Computed values

| formula | space group | case | theory | result | observed |
|---|---|---|---|---|---|
| HfTiV2O8 | Imm2 | under biaxial strain of +1.6% in the (001) plane, other dimensions fixed | DFT-HSE06 | largest on-site spin moment 0.799 μB | - |
| fluorite cadmium(II) fluoride | Fm-3m | - | DFT-PBEsol | lowest optical-branch frequency at the BZ center (negative for an imaginary mode) 214.9 cm⁻¹; ε∞ (isotropic average) 2.912; orientationally averaged refractive index in the long-wavelength limit 1.706; linear birefringence (e-ray index minus o-ray index) 0.000 | electronic permittivity = 2.4 (fluorite), refractive index = 1.56 (at 589 nm, 298 K) |